According to RPBE ΔSCF on r2SCAN+rVV10 geometries, a surface Ni atom (bonded to H and 9 Ni; level with the adsorbate-free surface's top heavy atom; one of 2 alike) beside reacted EtSH (split into C2H5S (on Ni) and H (on Ni)) on pristine Ni(111) (adsorbed at an areal density of 1.20/nm²) (remark: its lab check passed, but had no case like this; its calibration, in a metal, may not carry over; other products may be lower; about the mean of a spin-split line) has a Ni 2p3/2 binding energy (referenced to the Fermi level, calibrated to one measured line) of 851.89 eV.

At the r2SCAN ΔSCF on r2SCAN+rVV10 geometries level, a surface Ni atom (bonded to 6 Si, and to Hf of the adsorbate; 1.3 Å below the adsorbate-free surface's top heavy atom; one of 2 alike) beside reacted HfI4 (split into HfI2 (on Ni and Si), I (on Ni) and I (on Si)) on bare NiSi (010) substrate (Pnma axes, b < a, c) (adsorbed at an areal density of 0.89/nm²) (remark: its lab check passed, but had no case like this; the thin slab distorts; the surface is metastable, as it has a lower form; its calibration, in a metal, may not carry over; other products may be lower) shows a Ni 2p3/2 binding energy (referenced to the Fermi level, calibrated to one measured line) of 853.18 eV.